When NiB$_{4}$ (Cm) is calculated with r²SCAN, the resistivity times mean free path along worst axis is 36.1 ×10⁻¹⁶ Ω m². We ran r²SCAN on ZrMnGe (P4/nmm) and found that its resistivity times mean free path along worst axis is 26.8 ×10⁻¹⁶ Ω m² and its spin polarisation of current is 34 %. When BaCu$_{3}$ (Pmmn) is calculated with r²SCAN, the resistivity times mean free path along worst axis is 43.5 ×10⁻¹⁶ Ω m². We ran r²SCAN on La$_{2}$Cu$_{2}$Ag (Cmmm) and found that its resistivity times mean free path along worst axis is 15.4 ×10⁻¹⁶ Ω m². When Mg$_{8}$Ir$_{2}$Cu (C2/m) is calculated with r²SCAN, the resistivity times mean free path along worst axis is 18.1 ×10⁻¹⁶ Ω m². We ran r²SCAN+rVV10 on Ba$_{2}$Pd$_{4}$Bi$_{3}$Sb (P$\bar{4}$m2) and found that its resistivity times mean free path along worst axis is 68.2 ×10⁻¹⁶ Ω m². We ran r²SCAN on Mg$_{2}$Au$_{5}$Ge (Cmmm) and found that its resistivity times mean free path along worst axis is 14.6 ×10⁻¹⁶ Ω m². We ran r²SCAN on HfPd$_{9}$Al$_{2}$ (P4/mmm) and found that its resistivity times mean free path along worst axis is 20.0 ×10⁻¹⁶ Ω m². When CaMnZr$_{2}$N$_{4}$ (Cmcm) is calculated with r²SCAN, the resistivity times mean free path along worst axis is 153 ×10⁻¹⁶ Ω m². When Y$_{4}$AlSi$_{3}$ (Pmm2) is calculated with r²SCAN, the resistivity times mean free path along worst axis is 68.2 ×10⁻¹⁶ Ω m². When FeNiPt$_{2}$ (I4/mmm) is calculated with r²SCAN, the resistivity times mean free path along worst axis is 9.18 ×10⁻¹⁶ Ω m² and the spin polarisation of current is 57 %. We ran r²SCAN on CaNiPt (Imma) and found that its resistivity times mean free path along worst axis is 12.7 ×10⁻¹⁶ Ω m². When Y$_{2}$Cu$_{3}$Ga (Fmmm) is calculated with r²SCAN, the resistivity times mean free path along worst axis is 15.0 ×10⁻¹⁶ Ω m². We ran r²SCAN on Zr$_{5}$NbN$_{6}$ (C2/m) and found that its resistivity times mean free path along worst axis is 10.5 ×10⁻¹⁶ Ω m². When La$_{2}$Ni$_{16}$Ga (R3m) is calculated with r²SCAN, the resistivity times mean free path along worst axis is 20.5 ×10⁻¹⁶ Ω m² and the spin polarisation of current is 61 %. When YPdSn (P-62m) is calculated with r²SCAN, the resistivity times mean free path along worst axis is 25.3 ×10⁻¹⁶ Ω m². When AgBiCuO4 (Imma) is calculated with r²SCAN+U, the resistivity times mean free path along worst axis is 405 ×10⁻¹⁶ Ω m² and the spin polarisation of current is 32 %. We ran r²SCAN on Sc$_{3}$Pd$_{2}$In (P4/mmm) and found that its resistivity times mean free path along worst axis is 13.7 ×10⁻¹⁶ Ω m². When SrZnGe (P63/mmc) is calculated with r²SCAN, the resistivity times mean free path along worst axis is 81.0 ×10⁻¹⁶ Ω m². When Ca$_{2}$In$_{3}$ (Fdd2) is calculated with r²SCAN, the resistivity times mean free path along worst axis is 33.3 ×10⁻¹⁶ Ω m². We ran r²SCAN on D019 yttrium trialuminide (P6$_{3}$/mmc) and found that its resistivity times mean free path along worst axis is 26.6 ×10⁻¹⁶ Ω m². We ran r²SCAN on Ni14GaP (P4/mmm) and found that its resistivity times mean free path along worst axis is 12.4 ×10⁻¹⁶ Ω m² and its spin polarisation of current is 44 %. We ran r²SCAN on Y$_{2}$NiGa$_{7}$ (P4mm) and found that its resistivity times mean free path along worst axis is 46.4 ×10⁻¹⁶ Ω m². We ran r²SCAN on Hf3Zn4Ga2 (C2/m) and found that its resistivity times mean free path along worst axis is 22.7 ×10⁻¹⁶ Ω m².